Computed values

Crystal; Space group; Case; Theory; Remark; Adsorption energy of H less that of S by r2SCAN [eV]
NiIn2; Fddd; slab: large; r²SCAN; +1.02 eV on another face; 1.22
Co2Si-type Ni2Ge; -; slab: large; r²SCAN; -; 0.98
RhPt2P6; Pbca; slab: large; r²SCAN; +0.02 eV and −0.08 eV on other faces; -0.35